DFT-r2SCAN gives Ti2HfPdS6(0001) surface (space group R-3, #148) a work function of 5.03 eV.
DFT-r2SCAN gives scheelite-type barium tungsten oxide(114) surface a surface energy γ of 0.58 J m-2.
r2SCAN+rVV10 predicts that MnCe2N3(110) surface (space group Immm, #71) has a surface energy γ of 1.63 J m-2.
DFT-r2SCAN gives Os3YNaSi3 (space group P4/nmm, #129) an E_f of -0.56 eV/atom.
DFT-HSE06 gives Hg2AgBa2CsTe2Se2F2 (space group Cm, #8) a calculated energy gap of 2.00 eV.
DFT (LDA) predicts that AuZr (space group P4/nmm, #129) has a modulus of elasticity in shear of 66 GPa and a Young modulus of 174 GPa.
r2SCAN+rVV10 predicts that K2La3As3 (space group P63/mcm) (no spin) has a ρ_calc of 5.05 g cm⁻³, a cohesive energy of 4.09 eV/atom and a density of states at the Fermi level of 0.437 per eV per atom.
DFT-r2SCAN predicts that MoVZn2RbO8 (space group P2_1/c, #14) has a bulk modulus B of 22 GPa.
DFT-r2SCAN predicts that wurtzite BeTe (space group P63mc) has a smallest principal value of the conduction-band effective mass tensor of 0.27 mₑ, a heaviest principal electron mass of 1.31 mₑ, an energy separation to the next conduction band at the CBM of 1.64 eV, a smallest vertical gap to the next band up among states near the conduction band edge of 0.70 eV, a splitting between the spin-up and spin-down conduction band minima of 0.00 eV and an effective hole mass mh* along the direction of smallest mass of 0.52 mₑ.
DFT-r2SCAN gives the (210) surface of TaPt2 (space group Pnma) a work function of 5.08 eV.
a learned potential, on slabs that it relaxed and DFT didn't predicts that Fe5Si2Te2 (space group P42/m) has a weighted surface energy ⟨γ⟩ from the Wulff construction (slabs optimised with an ML potential, not with DFT) of 0.67 J m-2, a relative area of the predominant {hkl} family on the equilibrium crystal shape (ECS), from MLIP-optimized slabs without DFT reoptimization of 59 %, a Wulff shape flatness (MLIP-relaxed slabs, no DFT relaxation) of 1, a Wulff shape elongation (MLIP-relaxed slabs, no DFT relaxation) of 1.43 and an ECS sphericity from MLFF-relaxed slabs without DFT relaxation of 0.88.
r2SCAN+rVV10 predicts that ThLaCsGeS2 (space group P3m1, #156) has a net magnetic moment μ of 0.00 μB per atom.
Experimentally, Na0.5Bi0.5TiO3 (alloy, R3c) has an optical gap of 3.03 eV (ceramic, direct-gap Tauc plot, UV-visible Tauc plot). DD-RSH-CAM with spin-orbit coupling predicts that NaBiTi2O6 (space group I4mm) has a calculated energy gap of 4.47 eV.
DFT-r2SCAN gives MoScSi62 (space group R3m, #160) a ρ_calc of 2.44 g cm⁻³, an energy above the lowest-energy combination of other phases of 88 meV atom⁻¹ and a cohesive energy of 4.63 eV/atom.
r2SCAN+rVV10 gives PbAsO2I(010) surface (space group Cc, #9) (against: water) an ionization potential (semilocal DFT) of 6.27 eV and a semilocal electron affinity χ = E_vac − EC of 4.03 eV.
DFT-HSE06 predicts that K2AsP2 (space group Fmmm, #69) has a calculated energy gap of 1.14 eV.